DFT results

1. Sc2RhSn [P4/mmm]: r2SCAN electric field gradient Vzz at Sn -15.8 ×10²¹ V/m², η of the EFG at Sn 0.00
2. Ba2In2O5 [Ima2]: r2SCAN G-modulus 42.0 GPa, modulus of elasticity 111 GPa, Poisson's coefficient ν 0.32, theoretical density 6.33 g/cm³, K 103 GPa, universal elastic anisotropy index 0.17
3. CsNa2Gd2(BO3)(PO4)2 [Cmcm]: r2SCAN minimum boron–oxygen bond distance d_min 1.37 Å, minimum phosphorus–oxygen bond distance d_min 1.54 Å, minimum gadolinium–oxygen bond distance d_min 2.28 Å, minimum sodium–oxygen bond distance d_min 2.34 Å, minimum cesium–oxygen bond distance d_min 3.31 Å
4. layered perovskite Li2SrTa2O7 [I4/mmm]: r2SCAN in-plane (ab) electron effective mass 0.31 m0
5. RbZn(SO4)Cl [P21/c]: HSE06 calculated direct band gap 6.60 eV, calculated E_gap with SO coupling 6.56 eV
6. HfRhIrPt [Pmmm]: r2SCAN calculated E_gap with SO coupling 0.00 eV
7. W3Rh5 [Amm2]: r2SCAN calculated E_gap with SO coupling 0.00 eV
8. KAuBr4 [P21/c]: r²SCAN+rVV10 shifted to the HSE06 gap static refractive index n(0) 2.20, high-frequency dielectric constant 4.85, n at 589 nm 2.61, long-wavelength birefringence 0.374, birefringence Δn at 589 nm 0.530, photon energy hν at the 1 per micron onset of direct absorption 2.15 eV; vs experiment: refractive index = 2.24 (at 589 nm, greatest principal value)
9. CsYP2Se4S3 [C2]: r²SCAN+rVV10 number of 3p electrons per sulfur atom in filled states 4.6, sulfur 3p band centre (filled states only, valence band top at zero) -2.60 eV
10. Pb7SeBr12 [R-3]: r²SCAN+rVV10 bromine 4p band centre (filled states only, valence band top at zero) -1.95 eV
11. TlNpSnCl6 [P-31c]: r²SCAN+U mean atomic volume 34.6 Å^3/atom
12. TlGdW2O8 [C2/c]: r2SCAN ΔE to next VB (same spin) 0.08 eV
13. Cu2Cr3SbS8 [R-3m]: HSE06 calculated direct band gap 0.26 eV
14. LaGdIn6 [P4/mmm]: r2SCAN number of 5d electrons per lanthanum atom in filled states 2.5, lanthanum 5d band centre (filled states only, Fermi level at zero) -2.12 eV, number of 4f electrons per lanthanum atom in filled states 0.1, lanthanum 4f band centre (filled states only, Fermi level at zero) -1.13 eV, number of 5d electrons per gadolinium atom in filled states 2.4, gadolinium 5d band centre (filled states only, Fermi level at zero) -2.11 eV
15. La2GeSb [Cmcm]: r²SCAN+rVV10 calculated energy band gap 0.00 eV
16. ordered Cs0.5Rb1.5NpS3 [C2/m]: r²SCAN+rVV10 electron effective mass mn* (density of states) 12 m0, conduction band effective density of states Nc at 300 K 1.1e+21 cm^-3, spacing of the two lowest conduction bands in the spin channel of the CBM 0.09 eV, mh* 2.3 m0, mdh* 2.2 m0, Nv at 300 K 8.2e+19 cm^-3